{"compound": "InGa6As7", "space_group": "I-4m2", "method": "GFN1-xTB (tight binding)", "remark": "without LO-TO splitting", "top zone-centre optical mode [cm⁻¹]": 256}
{"compound": "ScPdAs", "space_group": "F-43m", "method": "DFT (PBEsol)", "formation energy per atom [eV/atom]": -1.06}
{"compound": "W2TiMoSe8", "space_group": "Pmm2", "system": "+0.75% shear strain between [010] and [100]", "method": "GFN1-xTB (tight binding)", "remark": "doubtful: it relaxed to a cell whose proportions differ from the given one's by over 8%; without LO-TO splitting", "top zone-centre optical mode [cm⁻¹]": 301}
{"compound": "LiGeP", "space_group": "R3m", "method": "WC", "calculated Eg^dir [eV]": 1.335}
{"compound": "TiIrRhGa", "space_group": "F-43m", "method": "DFT (PBEsol)", "remark": "without LO-TO splitting", "top zone-centre optical mode [cm⁻¹]": 232}
{"compound": "NaBiZr2O6", "space_group": "R3", "method": "HSE03+SOC", "remark": "without LO-TO splitting", "top zone-centre optical mode [cm⁻¹]": 790}
{"compound": "Mg2NiAu3", "space_group": "R-3m", "method": "HSE06 hybrid DFT", "density of electronic states g(E) within roughly 0.2 eV on either side of the Fermi level [states/eV per atom]": 0.308}
{"compound": "palladium diarsenide (PdAs2)", "space_group": "C2/c", "method": "DFT (PBEsol)", "calculated energy gap [eV]": 0.33}